Calculated properties

Crystal & Space group & Method & Energy separation ΔE to the next valence band [eV] \\
\hline
SrCrO$_4$ (strontium chromium oxide) & I4$_1$/a & DFT-r2SCAN & 0.00 \\